perovskite CaCsF3, S atom occupying a F lattice site, in the growth that favours it most / r²SCAN with HSE06 band edges (remark: further charges may be stable) / formation energy (E_F = E_g/2): 2.66 eV